Q: What does rev-vdW-DF2 give for solid Cd(Me)2 (molecular crystal, space group P21/c, 4 formula units per primitive cell)?
A: The mean r(Cd–C) is 2.145 Å, the min. intermol. H-H dist. is 2.43 Å, the min. intermol. C-C dist. is 3.71 Å, the min. intermol. C-H dist. is 3.17 Å and the min. intermol. Cd-Cd dist. is 3.72 Å.